First-principles data

DFT-r2SCAN gives La2PdCu4Ga3 [P-4m2] a magnitude of CQ(Pd) of 114 MHz and a highest ν_NQR(Pd) of 34.3 MHz. r2SCAN+rVV10 predicts that ClGa2ITe2 [Cm] has a magnitude of CQ(Cl) of 37.3 MHz and a highest ν_NQR(Cl) of 18.6 MHz. r2SCAN+U gives Cl4I2K2Np [I4/mmm] a magnitude of CQ(I) of 168 MHz, a highest ν_NQR(I) of 50.3 MHz, an electric field gradient Vzz at Cl of 2.77 ×10²¹ V/m², an electric field gradient asymmetry η at the chlorine nucleus of 0.55, a magnitude of CQ(Cl) of 5.48 MHz and a highest ν_NQR(Cl) of 2.87 MHz. DFT-r2SCAN gives AlCu6In [Pmm2] a magnitude of CQ(Al) of 1.56 MHz and a highest ν_NQR(Al) of 0.462 MHz. r2SCAN+rVV10 gives MoSe4Cl [P-1] a magnitude of CQ(Cl) of 27.8 MHz and a highest ν_NQR(Cl) of 14.1 MHz. r2SCAN+rVV10 gives BaMgPd [Cmcm] a magnitude of CQ(Mg) of 0.331 MHz, a highest ν_NQR(Mg) of 0.096 MHz, an electric field gradient Vzz at Pd of -2.92 ×10²¹ V/m², an electric field gradient asymmetry η at the palladium nucleus of 0.00, a magnitude of CQ(Pd) of 46.6 MHz and a highest ν_NQR(Pd) of 14.0 MHz. r2SCAN+rVV10 gives GeIn2Se4 [C2/m] a magnitude of CQ(Ge) of 6.72 MHz and a highest ν_NQR(Ge) of 1.07 MHz. DFT-r2SCAN gives AuCuHf [I4mm] a magnitude of CQ(Cu) of 7.50 MHz and a highest ν_NQR(Cu) of 3.75 MHz.